Calculated properties

We ran DFT (PBEsol) on Lu4Sr2BaO9 (space group R32) and found that its energy of mixing from Ba3Lu4O9 and Sr3Lu4O9 in the R32 structure is -5.192 meV/atom.

When the (010) surface plane of CoPuC2 (space group Amm2) (4.5 Å slab) is calculated with DFT (PBEsol), the work function is 3.91 eV.